Simulation summary

## Al2 Pd3 Zn1 (P4/mmm)
DFT (PBEsol) results
theoretical E$_{gap}$: 0.0 eV

## Al2 S2 Se1 (C2/m)
HSE06+D3(BJ) results
remark: doubtful
electron effective mass: 0.50 mₑ

## Ir1 Ni1 Pt2 (Pmmm)
DFT (PBEsol) results
E$_f$: 0.0 eV atom⁻¹

## Ba1 Cu2 S2 (P-3m1)
DFT (PBEsol) results
remark: without LO-TO splitting
highest phonon wavenumber at q = 0 (without LO–TO splitting): 310 1/cm